{"formula": "BaRhSn3", "sg": "#107", "xc": "r2SCAN meta-GGA", "volume per atom [A^3/atom]": 26.6}